Compound  Symmetry  System  Functional  Remark  E$_{form}$ [eV]
IrCo2Ga3  P4/mmm  neutral Ir vacancy, 24-atom cell, from the pure elements  SevenNet-0 (machine-learned potential)  -  0.5
Zr$_{6}$P$_{2}$O  C2/m  V$_{P}^{0}$, pure-element reservoirs, 27-atom supercell  PBEsol  -  4.9
NbWSe4  P-6m2  neutral Nb vacancy, 24-atom cell, from the pure elements  rVV10  -  3.7
Ni$_{2}$In$_{3}$  P$\bar{3}$m1  B$_{i}^{0}$, 30-atom supercell, In-rich conditions  r²SCAN  -  2.6
ordered In$_{0.75}$Al$_{0.25}$N  P3m1  V$_{In}^{0}$ (site 2 of 3), pure-element reservoirs, 32-atom supercell  PBEsol  -  6.4
Ga3AlP3As  P3m1  neutral Al vacancy, 32-atom cell, from the pure elements  PBEsol  doubtful  4.5
ordered Si$_{0.125}$Ge$_{0.875}$  Pmm2  V$_{Ge}^{0}$ (site 5 of 5), 32-atom supercell, Si-rich conditions  rVV10  doubtful: it includes the strain energy of another functional's geometry  2.6
Li16Nb2N8O  R-3  neutral O interstitial, 27-atom cell, from the pure elements  PBEsol  doubtful: it includes the strain energy of another functional's geometry  -0.9
B20 NiSi  -  V$_{Si}^{0}$, 32-atom supercell, Si-rich conditions  SevenNet-l3i5 (machine-learned potential)  -  -0.5
ordered Sn$_{0.25}$Ge$_{0.25}$Si$_{0.5}$C  Pm  Ge$_{Sn}^{0}$, pure-element reservoirs, 32-atom supercell  PET-MAD-S 1.6 (machine-learned potential)  -  -1.5
ordered MoS$_{0.75}$Te$_{1.25}$  P3m1  H$_{i}^{0}$, pure-element reservoirs, 36-atom supercell  PBE  doubtful: it includes the strain energy of another functional's geometry  0.4
TaSn$_{2}$S$_{5}$Se  -  V$_{Se}^{0}$ in a sheet, pure-element reservoirs, 36-atom supercell  PET-MAD-S 1.6 (machine-learned potential)  -  1.2
ordered WSe$_{1.5}$Te$_{0.5}$  P$\bar{3}$m1  Te$_{W}^{0}$ (next to 6 Se), pure-element reservoirs, 36-atom supercell  PET-MAD-S 1.6 (machine-learned potential)  doubtful: it includes the strain energy of another functional's geometry  4.8
W2As3  C2/m  neutral As-on-W antisite (6-fold site), 30-atom cell, As-rich  r²SCAN  doubtful: it includes the strain energy of another functional's geometry  2.5
ordered Na$_{0.5}$Li$_{0.5}$NbO$_{3}$  R3  Nb$_{i}^{0}$, pure-element reservoirs, 40-atom supercell  LDA  -  1.7
TaMoS$_{4}$  P$\bar{6}$m2  V$_{Mo}^{0}$, in-plane strain: +1% biaxial, plane: (0001), cell size: 24 atoms, μ$_{i}$ = μ$_{i}$(pure element)  PBE+D3(BJ)  -  6.8